Simulation summary

With r2SCAN+rVV10, we obtain for the band of the Ta-N stretch of N bonded to two C and Ta (2 modes per cell) at the reacting site after the step Ta(NMe2)5 → Ta(NMe2)4* + NMe2* on adsorbate-free Ru(0001) (1.0 nm² supercell) (remark: such values missed their lab check in r2SCAN+rVV10; the product may have lower forms) a harmonic freq. (intensity-weighted avg.) of 315 1/cm and a harmonic band position after H → D exchange of 280 1/cm. Calculations on a 6-atom Sn cluster on bare GaAs(110) (lowest heaped or upright form) with r2SCAN+rVV10 yield a d_min(Sn-Sn) in the cluster of 2.85 Å, a distance to the nearest surface Ga atom of 2.60 Å, a net atomic charge summed over the cluster, Bader method of 0.74 e, a sum of the Hirshfeld spin moments of the cluster atoms of 0.0 μ_B and a binding energy of the cluster to the surface, relative to the free cluster in the same frozen geometry (positive if bound) of 6.17 eV. Calculations on ZrB2 [P6/mmm] (AlB2 structure, under uniaxial tensile stress along [0001]) with r2SCAN yield a transverse strain perpendicular to the loading direction and to [2-1-10] at 1% tensile strain of -0.2 %, a transverse strain perpendicular to the loading direction and to [2-1-10] at 2.5% tensile strain of -0.5 %, a transverse strain perpendicular to the loading direction and to [2-1-10] at 5% tensile strain of -0.8 %, a transverse strain perpendicular to the loading direction and to [2-1-10] at 7.5% tensile strain of -1.2 %, a transverse strain perpendicular to the loading direction and to [2-1-10] at 10% tensile strain of -1.5 % and a transverse strain perpendicular to the loading direction and to [2-1-10] at 12.5% tensile strain of -1.8 %. Calculations on the band of the symmetric N-C stretch of CH3 bonded to N (the higher in wavenumber of 2 such; 2 modes per cell) at the reacting site after the step Al-O-H* + Hf(NMe2)4 → Al-O-Hf(NMe2)3* + HNMe2 (earlier: AlMe3 monomer binds at O-H and loses Me as CH4, then H2O replaces the grafted group's Me with OH, releasing CH4 (twice)) on (101)-oriented alpha-cristobalite SiO2 with 4.9 Q3 Si-OH surface sites per nm² (1.6 nm² supercell) with r2SCAN+rVV10 (remark: the product may have lower forms) yield an average length of the stretching bonds of 1.450 Å, a Cartesian interatomic force constant along the bond of 20.4 eV/Å² and a relative weight of the specified vibration in the band of 60 %. With PBE0-D3(BJ)/SMD//B3LYP-D4 with no outer waters, we obtain for the aqueous equilibrium [Fe(CH2N5)(H2O)5]⁺ + CH2N5⁻ ⇌ [Fe(CH2N5)2(H2O)4] + H2O (ligand, in any protonation state: 5-aminotetrazolate) (remark: the same calculation in ωB97M-V/SMD missed its lab check; the method's mean absolute error on like measurements is 10.0 log units) a base-10 logarithm of the binding constant K at 25 °C of 5.3. Calculations on a surface N atom (bonded to 3 Ga, and to O of the adsorbate; 0.1 Å below the adsorbate-free surface's top heavy atom) beside reacted RuO4 (split into O3Ru (on Ga and N) and O (on Ga)) on bare GaN(10-10) (coverage 1.01 per nm²) with PBEsol ΔSCF on r2SCAN+rVV10 geometries (remark: its lab check passed, but had no case like this; other products may be lower; less sure, as electrons probably drifted into a level that the hole pulls down) yield a N 1s core-level binding energy (CLBE, from the surface's pre-adsorption vacuum level, aligned to one measured peak) of 403.75 eV and an E_B(N 1s) − E_B(substrate N 1s) of 1.67 eV. With HSE06, we obtain for the Al_Si–Al_Si pair in 3C-SiC [F-43m] (3C polytype, charge -1, spin 1/2, about C2v symmetry, nucleus: C with 4 Si at 1.88 to 1.90 Å, 6.17 Å from the atom with the most spin, mean of 2 alike) an isotropic ¹³C hyperfine coupling constant of 4.10 MHz, an axial component b of the carbon-13 hyperfine tensor (A∥ = a + 2b) of 2.52 MHz, a net unpaired spin inside the atomic Voronoi polyhedron of 0.022 electrons, a s-orbital spin population in the atom's PAW sphere of 0.001 electrons and a spin-up minus spin-down p occupation in the atom's PAW sphere of 0.014 electrons. With binary-encounter-Bethe (BEB) theory on G0W0 levels//ωB97X-D3(BJ), we obtain for gaseous BMe2I (name: iododimethylborane) (remark: not checked against measurements) a peak position of the electron-impact ionization cross section of 62 eV. With r2SCAN, we obtain for Ti_Al in Al [Fm-3m] (remark: not checked against measurements) a solution energy of Ti relative to bulk Ti of -1.14 eV. With HSE06, we obtain for interstitial H near the interface of HfO2 on Ga-terminated GaAs(001) (2.5 Å into the GaAs from interface 2, the lower cation-terminated (001) face of GaAs against HfO2, bonded to 1 As at charge +1, bonded to 1 Ga at charge -1) (remark: one site in one model; a metastable level; this method missed its lab check; includes rebonding) a vertical trap level above E_V of GaAs, charge state +1 → 0 of 1.67 eV, a Franck-Condon shift in the final state of the +1 → 0 charge transition of 0.48 eV, a vertical trap level above E_V of GaAs, charge state 0 → +1 of 0.39 eV, a Franck-Condon shift in the final state of the 0 → +1 charge transition of 0.81 eV and a total mass-weighted displacement, +1/0 of 5.7 amu^½ Å. Calculations on interstitially dissolved H in the subsurface region of TiSi(210) terminated by Si and Ti (axes b < c < a, 1.0 H atoms/nm², most stable site 2.15 to 4.3 Å deep) with rev-vdW-DF2 yield a Δr_max (host atoms) of 0.08 Å and a strain energy in the host matrix of 0.08 eV. With r2SCAN+rVV10, we obtain for tetragonal (P42/nmc) Hf0.5Zr0.5O2 with Y on 6.25% of the cation sites and W on 3.12% of the cation sites (stress-free, one quasi-random Zr15Hf14Y2WO64 cell) a mean net Bader charge of Y of 2.26 e, a mean net Bader charge of Hf of 2.74 e, a mean net Bader charge of Zr of 2.70 e, a mean net Bader charge of W of 3.10 e and a mean net Bader charge of O of -1.35 e. With binary-encounter-Bethe (BEB) theory on G0W0 levels//ωB97X-D3(BJ), we obtain for gaseous V(OMe)3 (name: trimethoxovanadium) (remark: not checked against measurements) a σ_ion (total, electron impact, 8 eV) of 0.00623 Å², a σ_ion (total, electron impact, 10 eV) of 0.189 Å², a σ_ion (total, electron impact, 12 eV) of 0.976 Å², a σ_ion (total, electron impact, 15 eV) of 2.63 Å², a σ_ion (total, electron impact, 20 eV) of 6.55 Å² and a σ_ion (total, electron impact, 30 eV) of 12.3 Å². With rev-vdW-DF2, we obtain for CH2CHC adsorbed on the Al/Cu-terminated (101) surface of θ-CuAl2 a Bader net charge Q_ads of -2.03 e, a ΔΦ upon adsorption (1 adsorbate per 1.41 nm²) of -0.17 eV and a maximum harmonic vibrational wavenumber of the adsorbate of 3015 1/cm. Calculations on the N_O–Zr_Al pair in sapphire (Al2O3) (charge -1, spin 1/2, about C1 symmetry, nucleus: O with 3 Al at 1.81 to 2.04 Å and 1 Zr at 2.22 Å, 2.22 Å from the atom with the most spin) with PBEsol on HSE06 geometries yield an isotropic ¹⁷O hyperfine constant A_iso of -11.0 MHz, an anisotropic ¹⁷O hyperfine coupling constant b (A∥ = a + 2b) of -3.72 MHz and a net unpaired spin inside the atomic Voronoi polyhedron of 0.044 electrons. With r2SCAN+rVV10, we obtain for Ge(111), each top Ge atom capped by one H, after adsorption of 1.6 HF nm⁻² (surface unit cell of 1.25 nm²) (remark: a rebuilt layer, which a real surface needn't reach; from a provisional projection) a mean ICOHP per H-F bond, added H with 1 F neighbors of -9.07 eV and a mean ICOBI per H–F bond, added H with 1 F neighbors of 0.64. With r2SCAN+rVV10//rev-vdW-DF2, we obtain for CH2CH2OH on EtCp-precovered Mo(110) (2.3 EtCp/nm²) (1.75 nm² surface supercell) (remark: the same calculation in rev-vdW-DF2 missed its lab check on clean surfaces; the clean surface was searched harder than the layer; the clean surface's cell may differ in width) a coverage-induced change in adsorption energy from the clean surface (positive if weaker) of 0.80 eV. With RPBE on r2SCAN geometries, we obtain for Sn interstitial in a-W2N (geometry-optimized from the largest cavities, site average) (remark: the same calculation in r2SCAN missed its lab check; a learned potential made the glass; an estimate, as the glass settled further at some sites; a lower path may be missing; the glass settled further at some sites; single hops understate the barrier to diffusion) a solution energy at the transition state of the lowest-barrier hop (bulk Sn reference) of 4.03 eV. With harmonic transition-state theory on rev-vdW-DF2, we obtain for the reaction Ta(CH3OH)N* → TaN* + CH3OH* on N-terminated ε-TaN(10-11) (remark: this method missed its lab check on barriers) a log10(k_1/s⁻¹), forward step, T = 200 °C of 2.6, a log10(k_1/s⁻¹), forward step, T = 300 °C of 4.4, a log10(k_1/s⁻¹), forward step, T = 400 °C of 5.6 and a base-10 logarithm of the per-site reverse rate constant in s⁻¹ at 300 °C and unit coverages of 3.7. Calculations on an O atom (neighbours Zn at 2.04 Å (which has 4 O), In at 2.06 Å (4 O), In at 2.13 Å (4 O); 1.87 Å from the defect) at an O vacancy (charge +2; the missing O was bonded to 4 In; nearest metals In at 2.1 Å, In at 2.2 Å, In at 2.4 Å, In at 2.8 Å and Zn at 3.0 Å) in amorphous indium zinc oxide with an atomic In:Zn ratio of 1:2 (1 eV line broadening, absolute energy scale set by the measured peak of ZnO) with LAK with a full core hole on r2SCAN geometries (remark: not checked against measurements; a learned potential made the glass; includes a lasting rearrangement of the glass) yield a maximum cross-section σ_max of the 1st of 3 O K-edge absorption peaks of 1.04 Mb, an O K-edge XAS peak cross-section (peak 2 of 3) of 0.79 Mb and an O K-edge NEXAFS cross section at the 3rd of 3 maxima of 0.48 Mb. Calculations on Rh_Ta in TaSi2 [P6_222] (element-rich limits at μ_i = μ_i(pure element) or where a vacancy formation energy reaches zero, other compounds neglected) with PBEsol on r2SCAN geometries (remark: not checked against measurements) yield a Rh impurity formation energy in the Ta-rich limit, referenced to bulk Rh of 0.91 eV and a Rh impurity formation energy in the Si-rich limit, referenced to bulk Rh of -0.84 eV. With r2SCAN+rVV10, we obtain for a gain peak (mostly the bend of OH bonded to Ga and In; the higher in wavenumber of 2 such) in the infrared difference spectrum (after less before, reacting groups only, field normal to the surface, 20 cm-1 line width) of the step O-H* + O-WF5* → (O)2WF4* + HF (earlier: WF6 binds at O-H and loses F as HF) on amorphous InGaZnO4 with a surface OH density of 6.9 nm⁻² (1.2 nm² supercell) (remark: such values missed their lab check in r2SCAN+rVV10; one small patch, and a learned potential made the glass; the product may have lower forms) a harmonic normal-mode frequency of 1133 1/cm. With ωB97X-D3(BJ), we obtain for the pre-reaction complex of the gas-phase protolysis WO2(NH2)Cl + NH3 → WO2(NH2)2 + HCl (calculated as a singlet) an entropy relative to the separated reactants at 298 K and 1 bar of -144.6 J/(mol K) and a total Hirshfeld charge of the reactant 1 fragment of -0.28 e. Calculations on the Mg_C–Va_C pair in C [Fd-3m] (spin state with total moment 3 μB for defect charge -1 and 2 μB for defect charge -2) with DD-r2SCAN (remark: the spin is unsure; such values missed their lab check) yield a Franck–Condon relaxation energy in charge state -1 after a vertical transition from charge state -2 of 0.12 eV, a dimensionless Huang–Rhys coupling constant S for the defect relaxing in charge state -1 from its charge -2 geometry of 1.6, an effective phonon energy ħΩ in charge state -1, along the -1/-2 configuration coordinate of 77 meV, a Franck–Condon relaxation energy in charge state -2 after a vertical transition from charge state -1 of 0.12 eV, a dimensionless Huang–Rhys coupling constant S for the defect relaxing in charge state -2 from its charge -1 geometry of 1.6 and an effective phonon energy ħΩ in charge state -2, along the -1/-2 configuration coordinate of 77 meV.